DFT results

Within r²SCAN, a silver interstitial in Cd₃₀SnSe₂₁S₁₁ [Cm] (remark: may include the filling of a band) is found to have a binding energy (BE) of one additional Ag atom of 0.22 eV.

Interstitial Ag in Mg22SnTe24 [P-42m] was studied in r2SCAN+rVV10 (remark: may include the filling of a band), where its binding energy (BE) of one additional Ag atom equals -0.26 eV.

A silver interstitial in MgHg₂Te₃ [Cc] was studied in r2SCAN+rVV10 (remark: in a cell of 12 atoms, may include the filling of a band), where its binding energy (BE) of one additional Ag atom equals -1.32 eV.

Within r²SCAN, a silver interstitial in LuMo(PO₄)₃ [R-3] (remark: may include the filling of a band) is found to have a binding energy (BE) of one additional Ag atom of 0.01 eV.

A silver interstitial in Li₃Cd₂₀VSe₂₄ [R3] was studied in r2SCAN+rVV10, where its binding energy (BE) of one additional Ag atom equals 0.16 eV, its ΔV on adding one Ag atom equals 5.8 Å³ and its change in total magnetic moment of the cell on adding one Ag atom equals 1 Bohr magnetons.

Interstitial Ag in CrTa12O33 [C2] was studied in r²SCAN, where its binding energy (BE) of one additional Ag atom equals -0.66 eV, its ΔV on adding one Ag atom equals 1.5 Å³ and its change in total magnetic moment of the cell on adding one Ag atom equals 1 Bohr magnetons.

Within r2SCAN+rVV10, a silver interstitial in HgCd₂Se₂S [Cmc2₁] (remark: may include the filling of a band) is found to have a binding energy (BE) of one additional Ag atom of -1.46 eV.

Within r2SCAN+rVV10, interstitial Ag in MgCdSe2 [P-4m2] (remark: in a cell of 12 atoms, may include the filling of a band) is found to have a binding energy (BE) of one additional Ag atom of -2.18 eV.

Interstitial Ag in Mg14SnTe16 [Imm2] was studied in r2SCAN+rVV10 (remark: may include the filling of a band), where its binding energy (BE) of one additional Ag atom equals 0.13 eV.

A silver interstitial in LiTlCd₂Se₄ [I-42m] was studied in r2SCAN+rVV10 (remark: may include the filling of a band), where its binding energy (BE) of one additional Ag atom equals -1.08 eV.

Within r²SCAN, a silver interstitial in Li₃Cd₂₈VSe₃₂ [P-42m] is found to have a binding energy (BE) of one additional Ag atom of 0.11 eV, a ΔV on adding one Ag atom of 13.9 Å³ and a change in total magnetic moment of the cell on adding one Ag atom of 1 Bohr magnetons.

Within r2SCAN+rVV10, interstitial Ag in Mg14SiTe16 [Cmm2] (remark: in a cell of 31 atoms, may include the filling of a band) is found to have a binding energy (BE) of one additional Ag atom of -0.28 eV.